crystal  symmetry  case  functional  remark  result  lab value
KLi4Pb8  I4/mmm  -  r2SCAN  -  net spin moment 0.00 Bohr magnetons per atom  -
Mg2HgZnSe4  I-42m  -  HSE06  -  net spin moment 0.00 Bohr magnetons per atom  -
Gd3BiO3  C2/m  -  r2SCAN  -  ΔEf -2.96 eV/atom  -
YGeTe4(041)  Cmc2_1  -  r²SCAN+rVV10  -  γ_surf 0.23 J m⁻²  -
YRe2SiC  C2/m  -  r2SCAN  -  ΔEf -0.55 eV/atom  -
Pb2TeS  R-3m  -  r2SCAN  -  volumetric mass density 7.81 g/cm3; formation energy with respect to competing phases 24 meV/atom; cohesive energy per atom 3.28 eV/atom  -
Cr2Si2O7  C2/m  -  r²SCAN+U+rVV10  -  volumetric mass density 3.95 g/cm3  -
Y2Mo3Ge4(101)  Pnma  -  r2SCAN  -  vacuum work function 3.35 eV  -
luzonite-type In0.25Ga0.75P  -  -  r²SCAN+rVV10  -  ΔEf -0.45 eV/atom  -
Bi2NiTcO6  C2/c  -  r²SCAN+U  -  V/N 12.6 Å^3/atom  -
KAg2SbS4  I-42m  -  HSE06  relaxed again to a c axis 8% longer than its try's  highest Γ-point phonon frequency without LO–TO splitting (HSE06) 383 cm-1; IR intensity of the strongest mode (HSE06) 448 km/mol per formula unit; total IR intensity per unit volume (HSE06) 7.45 km/mol per Å³; HSE06-calculated ratio of the strongest infrared line's strength to the summed strength of all lines 29 %  -
inverse spinel magnesium gallate  Imma  -  Boltzmann equation in r²SCAN+U  -  wave-like tunneling fraction of the lattice thermal conductivity at 300 K from the Boltzmann transport equation with r2SCAN+U 1.47 %; ratio of maximum to minimum directional lattice thermal conductivity at 300 K from the Boltzmann transport equation with r2SCAN+U 1.11; r2SCAN+U BTE phonon thermal conductivity κph in the direction of poorest heat conduction at 300 K 28.56 W m⁻¹ K⁻¹; mean phonon Γ/ω at 300 K (r2SCAN+U BTE) 1.06 %; κl,avg (300 K, phonon BTE, r2SCAN+U) 29.69 W m⁻¹ K⁻¹; r2SCAN+U direction-averaged lattice thermal conductivity κL for 50 nm grains at 300 K 9.2 W m⁻¹ K⁻¹  MgGa2O4 (spinel, Fd-3m): thermal conductivity = 16.26 W/(m K) (single crystal, 298 K)
GaCrSbO6  P4_2nm  -  r²SCAN+U  -  calculated Eg^dir 0.95 eV  -
ZrGe2O6  P-31m  -  HSE06 with spin-orbit coupling where it matters, over all directions  -  electron band mass 1.03 mₑ  -
NaNb2O4  Imm2  -  r2SCAN  -  root-mean-square band velocity at EF 2.33 10⁵ m/s; plasma frequency along the a axis 2.92 eV; ωp (E ∥ b) 0.35 eV; unscreened plasma frequency along c 2.93 eV  -
TiTa3B4  Pmm2  -  r2SCAN  -  V/N 11.0 Å^3/atom  -
Lu4IrCd  F-43m  -  r2SCAN  -  calculated E_gap 0.00 eV  -
Sc3SeS2  P-3m1  -  r2SCAN  -  energy width ΔE of the transparent range above the lowest plasmon resonance 0.56 eV; width of the photon-energy range with indefinite permittivity 0.00 eV; chroma 57; L* value 82.6; a* (redness/greenness) -7; b* color value (+ yellow, − blue) 57  -
perovskite yttrium chromite  -  -  r2SCAN  without scattering by spins  κph,a (300 K, r2SCAN BTE) 9.56 W m⁻¹ K⁻¹; phonon thermal conductivity along b at 300 K from r²SCAN Boltzmann transport calculations 9.64 W m⁻¹ K⁻¹; lattice contribution to the c-axis thermal conductivity at 300 K from Boltzmann transport theory at the r2SCAN level 9.73 W m⁻¹ K⁻¹; mean κ_lat at 300 K with no phonon–isotope scattering (r2SCAN phonon BTE) 9.67 W m⁻¹ K⁻¹; r2SCAN Boltzmann-transport lattice thermal conductivity κl along the best-conducting direction at 300 K 9.73 W m⁻¹ K⁻¹  -
PuNi3-type YNi3(10-14)  -  -  r2SCAN  -  vacuum work function 3.22 eV  -
La2ZrS5  Pnma  -  r2SCAN  -  net spin moment 0.00 Bohr magnetons per atom  -
BaLa2O2  I4/mmm  (105) surface  r2SCAN  -  γ_surf 0.48 J m⁻²  -
BaZn2Sb2  Pnma  gap: HSE06, wavelength: 365, period: 100, width: 30, height: 150  PBEsol, with independent particles  -  thin-film refractive index (n) at λ = 365 nm 2.80; k_film(365 nm) 3.27  -
BeCdSn2As4(103)  I-42m  -  r²SCAN+rVV10  -  γ_surf 0.90 J m⁻²  -